Computed values

Crystal  Method  Remark  Index of refraction (n) for 1550 nm light
non-crystalline In19Ge10Te65S6  r2SCAN with HSE06's shift  a learned potential made the glass  4.186
amorphous Ge32S36Se32  r2SCAN with HSE06's shift  a learned potential made the glass  2.212
non-crystalline Si24As23Ge18Se35  r2SCAN with HSE06's shift  a learned potential made the glass  3.106
non-crystalline Ge30Ga15Se55  r2SCAN with HSE06's shift  a learned potential made the glass  2.986
non-crystalline Sb25Sn13Ge11Te51  r2SCAN with HSE06's shift  a learned potential made the glass  5.081
amorphous As41Se59  r2SCAN with HSE06's shift  a learned potential made the glass  2.903
non-crystalline Sb42Ge23Te35  r2SCAN with HSE06's shift  a learned potential made the glass  5.446
amorphous Ge22Se42S27Te9  r2SCAN with HSE06's shift  a learned potential made the glass  2.428
non-crystalline Ge33Se34Te33  r2SCAN with HSE06's shift  a learned potential made the glass  3.297
non-crystalline Si23Ge5Te72  r2SCAN with HSE06's shift  a learned potential made the glass  3.291
non-crystalline As23In7S70  r2SCAN with HSE06's shift  a learned potential made the glass  2.331
non-crystalline Ge29Si24Te31Se16  r2SCAN with HSE06's shift  a learned potential made the glass  3.739
non-crystalline Si50Ge20Te30  r2SCAN with HSE06's shift  a learned potential made the glass  4.029
non-crystalline As19Se81  r2SCAN with HSE06's shift  a learned potential made the glass  2.748
non-crystalline Sb23Ge15Se40Te22  r2SCAN with HSE06's shift  a learned potential made the glass  3.416
non-crystalline Ge47Se53  r2SCAN with HSE06's shift  a learned potential made the glass  3.341
non-crystalline As40Sb18Se29S13  r2SCAN with HSE06's shift  a learned potential made the glass  3.344
amorphous Si9Ge7Te62Se22  r2SCAN with HSE06's shift  a learned potential made the glass  3.760
non-crystalline Ge49Sb18Se33  r2SCAN with HSE06's shift  a learned potential made the glass  4.435
non-crystalline Ge27As12Te61  r2SCAN with HSE06's shift  a learned potential made the glass  4.479
non-crystalline Sb47Ge23Te30  r2SCAN with HSE06's shift  a learned potential made the glass  5.457
non-crystalline Ge32As29Se39  r2SCAN with HSE06's shift  a learned potential made the glass  3.328
amorphous Ge43As27Te16Se14  r2SCAN with HSE06's shift  a learned potential made the glass  4.304
non-crystalline As48Se40Te12  r2SCAN with HSE06's shift  a learned potential made the glass  3.283
non-crystalline Ge45Sb22Se33  r2SCAN with HSE06's shift  a learned potential made the glass  4.424
non-crystalline As39Si17Sb11Se33  r2SCAN with HSE06's shift  a learned potential made the glass  3.039
non-crystalline Ge34P11Te35Se20  r2SCAN with HSE06's shift  a learned potential made the glass  3.861
non-crystalline Sb45Te55  r2SCAN with HSE06's shift  a learned potential made the glass  5.075
non-crystalline As47Se31Te17S5  r2SCAN with HSE06's shift  a learned potential made the glass  3.207
non-crystalline As48Sb14Se38  r2SCAN with HSE06's shift  a learned potential made the glass  3.354
non-crystalline Sb42Ge24Se34  r2SCAN with HSE06's shift  a learned potential made the glass  4.420
amorphous Ge50Si10Se40  r2SCAN with HSE06's shift  a learned potential made the glass  3.889